DFT results

We ran optB86b-vdW on Fe2Ni [Fd-3m] and found that its formation energy is 0.2 eV/atom. When SrPt2ZnMg [I-4m2] is calculated with HSE06 hybrid DFT (remark: doubtful: it includes the strain energy of another functional's geometry), the formation energy is -0.8 eV/atom. We ran HSE06 hybrid DFT on Ti2AlC [R3m] (remark: doubtful: it includes the strain energy of another functional's geometry) and found that its formation energy is -0.8 eV/atom. When CaAg2SnTe4 [I-42m] is calculated with SevenNet-l3i5 (machine-learned potential), the formation energy is -0.5 eV/atom. We ran HSE06 hybrid DFT on SrPt4O8 [R-3m] and found that its formation energy is -0.7 eV/atom. When MgCd2ZnTe4 [Pmm2] is calculated with DFT (PBEsol), the formation energy is -0.5 eV/atom. When ZrPb3O8 [C222] is calculated with r2SCAN meta-GGA, the formation energy is -1.6 eV/atom. We ran DFT-LDA on AlNi4Sb [F-43m] and found that its formation energy is -0.1 eV/atom.